* HCO* dissociation to CH* + O* at the (0001) surface of ruthenium: RPBE//rev-vdW-DF2 intrinsic activation energy of the surface step, from the adsorbed reactant 0.87 eV
* SiHCH₃_ads → CH₃_ads + SiH_ads step on the Ru/Si-terminated surface of CsCl-type RuSi(110): rev-vdW-DF2 (remark: this method missed its lab check) intrinsic activation energy of the surface step, from the adsorbed reactant 1.11 eV
* the reaction SiH2Br* → SiHBr* + H* on Mo(321): optB88-vdW//rev-vdW-DF2 (remark: the same calculation in rev-vdW-DF2 missed its lab check; the saddle has no imaginary mode on a rigid slab) intrinsic activation energy of the surface step, from the adsorbed reactant 0.00 eV
* elementary step CH₃CH(CH₃)NCHCNCH(CH₃)CH₃* + * → CH₃CH(CH₃)NCHC* + CH₃CH(CH₃)N* on Si-terminated CoSi₂(111): RPBE//rev-vdW-DF2 intrinsic activation energy of the surface step, from the adsorbed reactant 1.20 eV
* the reaction cyclo[CH2CHCHCHCHCH]* → C6H6* + H* on Si-terminated C54-TiSi2(111): r²SCAN+rVV10//rev-vdW-DF2 (remark: the same calculation in rev-vdW-DF2 missed its lab check) intrinsic activation energy of the surface step, from the adsorbed reactant 0.59 eV
* dissociation of adsorbed MoOCl₄ into MoOCl₃* and Cl* on Si-terminated Mo₅Si₃(110): r²SCAN+rVV10//rev-vdW-DF2 (remark: the same calculation in rev-vdW-DF2 missed its lab check; it probably has a faster way to split) intrinsic activation energy of the surface step, from the adsorbed reactant 0.12 eV, E_a,app (from the gas-phase reactant) -3.72 eV
* reaction Ta(N(CH3)2)3(NH2)* → Ta(N(CH3)2)3(NH)* + H* on N-terminated ε-TaN(10-11): r²SCAN+rVV10//rev-vdW-DF2 (remark: the same calculation in rev-vdW-DF2 missed its lab check) intrinsic activation energy of the surface step, from the adsorbed reactant 0.87 eV
* the reaction Al(CH3)2Cl* → Al(CH3)Cl* + CH3* on Al/Co-terminated CoAl(110) precovered with 1.9 (EtCp) per nm², 1.6 nm² cell: RPBE//rev-vdW-DF2 (remark: the program warned about an electronic state; it may split as it lands) intrinsic activation energy of the surface step, from the adsorbed reactant 0.62 eV
* CH₃C(CH)O* dissociation into CH₃CO* and CH* on W(110): rev-vdW-DF2 (remark: this method missed its lab check) intrinsic activation energy of the surface step, from the adsorbed reactant 0.53 eV
* the reaction Mo(NH2)(HF)* → Mo(NH2)* + HF* on Mo/N-terminated β-Mo2N(001): rev-vdW-DF2 (remark: this method missed its lab check; only an estimate, as no saddle converged) intrinsic activation energy of the surface step, from the adsorbed reactant 0.28 eV
* reaction Ir(C2H4)2(acac)* → Ir(CH3C(O)CC(CH3)O)(C2H4)2* + H* on Ir(111), acac: acetylacetonate: optB88-vdW//rev-vdW-DF2 (remark: the same calculation in rev-vdW-DF2 missed its lab check; it probably has a faster way to split) intrinsic activation energy of the surface step, from the adsorbed reactant 0.78 eV, E_a,app (from the gas-phase reactant) -1.70 eV
* elementary step Al(CH₃)Cl₂* + * → AlCl₂* + CH₃* on Al-terminated Al₃Ta(110): RPBE//rev-vdW-DF2 (remark: the saddle has no imaginary mode on a rigid slab) intrinsic activation energy of the surface step, from the adsorbed reactant 0.85 eV, E_a,app (from the gas-phase reactant) -0.30 eV